DFT results

Crystal, Functional, Remark, Γ_hop per path on the terrace at 25 °C [s⁻¹], Γ_hop per path on the terrace at 100 °C [s⁻¹], Γ_hop per path on the terrace at 250 °C [s⁻¹], Γ_hop per path on the terrace at 400 °C [s⁻¹]
"a single Mo adatom at a close-packed step, with Ti in every second site of its edge, of Mo(110)", transition-state theory on r²SCAN+rVV10 with PBEsol's prefactor, "this method missed its lab check on barriers; the adatom is metastable, as it's lower once it enters or rearranges the surface; the program warned about an electronic state; the slab's magnetism may be an artefact; the added element's arrangement is assumed", 2.2, 570, 310000, 1e+07